Computed values

Compound, Symmetry, Case, Method, Remark, "Vacancy–solute binding energy, positive for attraction [eV]"
Ti2N, P4_2/mnm, "chromium diffusing by the vacancy mechanism, on Ti's site, paired with a vacancy of Ti", r2SCAN, not checked against measurements, 0.25